Computed values

DFT (r2SCAN) gives N hopping between interstitial positions in α-BeO (path: the lowest for long-range travel, charge -3) (remark: it may have changed its form; not checked against measurements) a diffusion barrier at -2% equibiaxial strain in the (001) plane of 2.944 eV.